Computed values

At the r2SCAN on HSE06 geometries level, the Au_Si–Hᵢ center in Si (charge -1, spin 1/2, about C1 symmetry, nucleus: Si with 4 Si at 2.36 to 2.37 Å, 3.81 Å from the atom with the most spin) (remark: the isotropic part lacks core polarization) shows a ²⁹Si isotropic hyperfine coupling constant of -30.0 MHz and an anisotropic ²⁹Si hyperfine constant b (A∥ = a + 2b) of -4.54 MHz.